Formula & Symmetry & Functional & max. AOFM for longitudinal acoustic waves [10⁻¹⁵ s³/kg] & Brillouin figure (n⁷p²/ρv)_max [10⁻⁹ m² s/kg] & Pressure coefficient of the mean refractive index [10⁻³ per GPa] & Stress-optical constant C_max [per TPa] \\
\hline
orthorhombic LaO4Ta & - & r²SCAN+rVV10 & 1.41 & 72.0 & 2.54 & 3.67 \\
BaMg2P2 & #164 & r²SCAN+rVV10 & 5.14 & 468 & 5.25 & 17.6 \\
GeO4Sr2 & #14 & DFT-r2SCAN & 1.11 & 54.3 & 2.87 & 4.74 \\
Cd3Nb6O11 & P-3m1 & r²SCAN+rVV10 & 133.77 & 3325 & -10.34 & 19.69 \\